{"compound": "orthorhombic Al₃Co₃MoTa", "space_group": "Pmm2", "method": "rVV10", "formation energy [eV per atom]": -0.2}
{"compound": "trigonal Ti₂TaO₆", "space_group": "P3̄1c", "method": "GGA-PBEsol", "volume [Å³ per atom]": 11}